C6H6As2Cl4N2 [#2] | r2SCAN+rVV10 shifted to the HSE06 gap | refractive index at long wavelengths: 1.91 | electronic permittivity: 3.63 | refractive index at 589 nm: 1.97 | birefringence at long wavelengths: 0.206 | birefringence at 589 nm: 0.238 | Abbe number: 20
C6H15NO2 [P-1] | r2SCAN+rVV10 | electron density of states mass: 2.2 m_e | effective density of conduction states at 300 K: 7.9e+19 per cm³ | distance to the next conduction band: 0.10 eV | hole mass: 6.6 m_e | hole density of states mass: 8.5 m_e | effective density of valence states at 300 K: 6.2e+20 per cm³
PbCuIrO5 [#15] | r²SCAN | formation energy: -0.87 eV/atom
Sc4CuAg3 [#123] | r²SCAN | colour CIELAB (L*): 66 | colour CIELAB (a*): 10 | colour CIELAB (b*): 0.00 | colour CIELAB (C*): 10
CaFe3Si2O8(OH) [#14] | r2SCAN+U | gap slope with pressure: -20.1 meV/GPa | calculated gap slope with log volume: 2.72 eV | calculated least direct gap slope with log volume: 2.71 eV | log moment slope with log volume: 0.04 | hydrostatic bulk modulus: 136 GPa
Rb2NpBr4F2 [#12] | HSE06 | calculated least direct gap: 3.21 eV
AuP [#74] | r2SCAN+SOC | valence spin splitting: 0.00 meV | valence spin splitting coefficient α: 0.00 eV Å | conduction spin splitting: 0.00 meV | conduction spin splitting coefficient α: 0.00 eV Å
Na2CePuSe4 [#10] | r2SCAN+rVV10 | density: 5.76 g/cm³
SrPtPuO6 [#163] | r²SCAN | electrons per atom (filled shells, O 2p): 4.7 | band centre from the valence band top (filled shells, O 2p): -3.30 eV
KNi2In9 [P6/mmm] | r²SCAN | states at the Fermi level: 0.30 per eV per atom
BiPtTe [#31] | r2SCAN+rVV10 | interband ε2 (0.5 eV): 30 | interband ε2 (0.75 eV): 21 | interband ε2 (1 eV): 16 | interband ε2 (1.25 eV): 20 | interband ε2 (1.5 eV): 21 | interband ε2 (2 eV): 24
KEu(NH2)4 [#15] | r2SCAN shifted to the HSE06 gap | refractive index at 589 nm (at 59° from a): 1.66 | refractive index at 589 nm (along b): 1.82 | refractive index at 589 nm (at 27° from c): 1.90
C16H17AlBrNS [#2] | r2SCAN+rVV10 | hole mass (at 19° from c): 21 m_e
Sc6Zn2Ga [#71] | r²SCAN | states at the Fermi level: 0.83 per eV per atom
YFeNi4 [#187] | r²SCAN | electrons per atom (filled shells, Y 4d): 2.3 | band centre from the Fermi level (filled shells, Y 4d): -2.85 eV | electrons per atom (filled shells, Fe 3d): 6.6 | band centre from the Fermi level (filled shells, Fe 3d): -3.38 eV | electrons per atom (filled shells, Ni 3d): 8.8 | band centre from the Fermi level (filled shells, Ni 3d): -2.11 eV
CrPd5Se [#123] | r²SCAN | formation energy: -0.19 eV/atom
Cs2BaPu3O12 [#2] | r²SCAN | formation energy: -2.62 eV/atom
Ca2SnGe2 [#127] | r²SCAN | elastic constant (C11): 78.0 GPa | elastic constant (C12): 46.5 GPa | elastic constant (C13): 22.7 GPa | elastic constant (C33): 106 GPa | elastic constant (C44): 35.1 GPa | elastic constant (C66): 22.8 GPa
NiIr2Zn5 [#139] | r²SCAN | reflectance (450 nm): 50 % | reflectance (550 nm): 61 % | reflectance (633 nm): 65 % | reflectance (650 nm): 64 %
Hf6MoZn5 [#65] | r²SCAN | states at Fermi level with spin-orbit coupling: 0.64 per eV per atom
C15 YbFe2 | r²SCAN | bulk modulus: 71 GPa
CsNdMgTe3 [#63] | r2SCAN+rVV10 shifted to the HSE06 gap | refractive index at 589 nm (along a): 2.83 | refractive index at 589 nm (along b): 2.54 | refractive index at 589 nm (along c): 2.71
zinc thioindate (ZnIn2S4) [#121] | r²SCAN | energy above hull: 11 meV/atom | cohesive energy: 3.40 eV/atom | density: 4.13 g/cm³; vs experiment: ZnIn2S4 (layered hexagonal): density 4.38 g/cm³
CaIrSn [#62] | r²SCAN | states at the Fermi level: 0.52 per eV per atom